DFT-HSE06 predicts that MgZnP [C2/m, No. 12] has an average nearest-neighbor distance at the 9-coordinate Mg site of 2.964 Å.